Simulation summary

crystal	system	method	remark	relative energy (polar phase set to zero) [meV per 8-atom cell]
monolayer TiOI$_2$ in the NbOI$_2$ structure	paraelectric phase, on the ferroelectric lattice	r2SCAN+rVV10	not checked against measurements	191.27
an NbOI2-type monolayer of TaOBr2	in a form with no polar shift, on its own relaxed lattice	DFT-PBEsol	not checked against measurements; it has no polar well	0.0
monolayer HfOBr$_2$ in the NbOI$_2$ structure	with no polar displacement, on its own relaxed lattice	DFT (r2SCAN)	not checked against measurements; it has no polar well	0.0
monolayer TaOI$_2$ in the NbOI$_2$ structure	with no polar displacement, on its own relaxed lattice	DFT (LDA)	not checked against measurements; it has no polar well	0.0
single NbOI$_2$-type layer of NbOFCl placed with F at the top and Cl at the bottom	paraelectric phase, on the ferroelectric lattice	DFT (r2SCAN)	not checked against measurements	21.98
single NbOI$_2$-type layer of TaOClBr placed with Cl at the top and Br at the bottom	paraelectric phase, on the ferroelectric lattice	r2SCAN+rVV10	not checked against measurements; it has no polar well	0.0
an NbOI2-type monolayer of NbOCl2	at +4% strain along the halogen-bridged axis with the other axis held, in a form with no polar shift, on the polar form's lattice	r2SCAN+rVV10	not checked against measurements	32.10
monolayer NbOF$_2$ in the NbOI$_2$ structure	in a form with the cell's two metals shifted opposite ways, on the polar form's lattice	DFT-PBEsol	not checked against measurements	-2.89